DFT results

Compound  Space group  Functional  Result
LaIrAl3  I4mm  r²SCAN  ρλ figure of merit along the worst transport axis 24.1 ×10⁻¹⁶ Ω m²
Sr3PdBi3  C2/m  r²SCAN+rVV10  ρλ figure of merit along the worst transport axis 84.3 ×10⁻¹⁶ Ω m²
Nb12PdIn3  Pmmm  r²SCAN  ρλ figure of merit along the worst transport axis 23.6 ×10⁻¹⁶ Ω m²
NbV2Rh3  P4/mmm  r²SCAN  ρλ figure of merit along the worst transport axis 18.8 ×10⁻¹⁶ Ω m²
La2SnAs4  P-4m2  r²SCAN+rVV10  ρλ figure of merit along the worst transport axis 80.6 ×10⁻¹⁶ Ω m²
BaCo2Ga9  P6/mmm  r²SCAN  ρλ figure of merit along the worst transport axis 41.3 ×10⁻¹⁶ Ω m²
LiCa2Ge3  Pnnm  r²SCAN  ρλ figure of merit along the worst transport axis 639 ×10⁻¹⁶ Ω m²
SrPtAl  Pnma  r²SCAN  ρλ figure of merit along the worst transport axis 27.0 ×10⁻¹⁶ Ω m²
La2MnIr4Si3  P-4m2  r²SCAN  ρλ figure of merit along the worst transport axis 36.2 ×10⁻¹⁶ Ω m²
W2PdPt8  C2/m  r²SCAN  ρλ figure of merit along the worst transport axis 19.3 ×10⁻¹⁶ Ω m²
TcRu3  P63/mmc  r²SCAN  ρλ figure of merit along the worst transport axis 8.35 ×10⁻¹⁶ Ω m²
Y2Ni5B4  C2/m  r²SCAN  ρλ figure of merit along the worst transport axis 26.1 ×10⁻¹⁶ Ω m²
CaRhPtGa2  I-4m2  r²SCAN  ρλ figure of merit along the worst transport axis 17.2 ×10⁻¹⁶ Ω m²
Ag3InCl8  C2/m  r²SCAN+rVV10  ρλ figure of merit along the worst transport axis 575 ×10⁻¹⁶ Ω m²; transport spin polarization -26 %
SrCa2Ni2  C2/c  r²SCAN  ρλ figure of merit along the worst transport axis 34.2 ×10⁻¹⁶ Ω m²; transport spin polarization 38 %
MgRhGa2  Cmcm  r²SCAN  ρλ figure of merit along the worst transport axis 22.4 ×10⁻¹⁶ Ω m²
Ag2In5  I4/mmm  r²SCAN  ρλ figure of merit along the worst transport axis 12.0 ×10⁻¹⁶ Ω m²
ScTi2In  Cmcm  r²SCAN  ρλ figure of merit along the worst transport axis 42.8 ×10⁻¹⁶ Ω m²; transport spin polarization 9 %
YFeRu  Imma  r²SCAN  ρλ figure of merit along the worst transport axis 16.2 ×10⁻¹⁶ Ω m²; transport spin polarization -20 %
La2Ir2CuSi3  Amm2  r²SCAN  ρλ figure of merit along the worst transport axis 29.7 ×10⁻¹⁶ Ω m²
LaPt2Au3  P6/mmm  r²SCAN  ρλ figure of merit along the worst transport axis 34.4 ×10⁻¹⁶ Ω m²
MgPt2Zn2  P4/mbm  r²SCAN  ρλ figure of merit along the worst transport axis 17.4 ×10⁻¹⁶ Ω m²
La6CuSb2  P-62m  r²SCAN+rVV10  ρλ figure of merit along the worst transport axis 47.5 ×10⁻¹⁶ Ω m²; transport spin polarization 66 %
CaMgZn11  C2/m  r²SCAN  ρλ figure of merit along the worst transport axis 16.3 ×10⁻¹⁶ Ω m²